Simulation summary

r2SCAN meta-GGA gives an In atom (bonded to 6 O; 3.96 Å from the defect) at an O vacancy (charge 0; the missing O was bonded to 1 In, 1 Ga and 2 Zn; nearest metals Zn at 2.1 Å, Ga at 2.2 Å, In at 2.3 Å, Zn at 2.4 Å and Zn at 3.0 Å) in InGaZnO4 in a low-density amorphous state at 4.75 g/cm³ (remark: not checked against measurements; a learned potential made the glass; with the core hole its sign may differ) an initial-state indium 1s core-electron binding energy minus its mean value in the film without defects of 0.22 eV and an initial-state chemical shift of the In 1s XPS binding energy from the same atom's defect-free value of 0.02 eV.